Crystal & System & Method & Remark & Result \\
\hline
model Ru native oxide: disordered RuO$_2$ overlayer on Ru(0001), 3.8 OH per nm² & reaction C5H7O2* + H2 → Hacac + H* at a full inhibitor layer of acetylacetone (enol) (bound by Hacac + OH* → C5H7O2* + H2O; 2.5 per nm²), 1.57 nm² slab cell, gas phase at 10 Pa & transition-state theory on rev-vdW-DF2//r²SCAN+rVV10 & r2SCAN+rVV10 missed its lab check on layers' densities and losses; its electronic state is in doubt; may be too slow, as its settled product isn't used; one patch of a glass that a learned potential made; the loss may only thin the layer & log10 of the site-normalized net reaction rate in s⁻¹ at 150 °C, with competing channels neglected -11.1; log10 of the site-normalized net reaction rate in s⁻¹ at 250 °C, with competing channels neglected -7.8; log10 of the site-normalized net reaction rate in s⁻¹ at 350 °C, with competing channels neglected -5.7; log10 of the site-normalized net reaction rate in s⁻¹ at 450 °C, with competing channels neglected -4.3 \\
OH-terminated amorphous SiO$_2$ (4.1 OH nm⁻²) & reaction O-[C5H10F3Si]* + MoO2Cl2 → O-MoOCl2(O[C5H10F3Si])* at a full inhibitor layer of (dimethylamino)dimethyl(3,3,3-trifluoropropyl)silane (bound by SiMe2(C2H4CF3)(NMe2) + H* → SiC5H10F3* + C2H7N; 2.1 per nm²), less one molecule per cell,, 1.45 nm² slab cell, gas phase at 10 Pa & transition-state theory on HSE06-D3(BJ)//r²SCAN+rVV10 & not checked against measurements; one patch of a glass that a learned potential made; the product can fall back, so it assumes a further step that takes 1 s; the slab has a lower form; with estimated vibrations & log10 of the site-normalized net reaction rate in s⁻¹ at 250 °C, with competing channels neglected -10.1; log10 of the site-normalized net reaction rate in s⁻¹ at 400 °C, with competing channels neglected -9.7; log10 of the site-normalized net reaction rate in s⁻¹ at 550 °C, with competing channels neglected -10.6 \\